We ran RPBE//rev-vdW-DF2 on CH3CHOH adsorbed on Ru(0001) precovered with 2.5 acac per nm² (1.59 nm² cell, acac: acetylacetonate) (remark: the same calculation in rev-vdW-DF2 missed its lab check on clean surfaces; the clean surface's cell may differ in width) and found that its ΔΔE_ads vs. clean surface (positive = weaker binding) is 0.35 eV.

We ran r2SCAN+rVV10//rev-vdW-DF2 on (CH3)3CNH2 on Mo(110) at an initial Cp coverage of 2.3 nm⁻² (1.75 nm² surface supercell) (remark: the same calculation in rev-vdW-DF2 missed its lab check on clean surfaces; the clean surface's cell may differ in width) and found that its ΔΔE_ads vs. clean surface (positive = weaker binding) is 0.31 eV.

We ran optB88-vdW//rev-vdW-DF2 on the Zn-precovered Rh(111) slab (15.9 Zn atoms/nm²) with adsorbed Rh(acac)3 (1.57 nm² cell, acac: acetylacetonate) (remark: the same calculation in rev-vdW-DF2 missed its lab check on clean surfaces; it binds differently on the clean surface) and found that its ΔΔE_ads vs. clean surface (positive = weaker binding) is 1.81 eV.

When NH2NH* on hfac-precovered Ir(111) (1.9 hfac/nm²) (1.61 nm² cell, hfac: hexafluoroacetylacetonate) is calculated with optB88-vdW//rev-vdW-DF2 (remark: the same calculation in rev-vdW-DF2 missed its lab check on clean surfaces; the clean surface's cell may differ in width), the ΔΔE_ads vs. clean surface (positive = weaker binding) is -0.29 eV.

We ran r2SCAN+rVV10//rev-vdW-DF2 on HI adsorbed on a silicon-terminated Mo3Si(110) slab precovered with 6.7 iodine atoms per nm² (1.35 nm² surface supercell) (remark: the same calculation in rev-vdW-DF2 missed its lab check on clean surfaces; an adsorbed state may be short-lived; it binds differently on the clean surface) and found that its ΔΔE_ads vs. clean surface (positive = weaker binding) is 0.26 eV.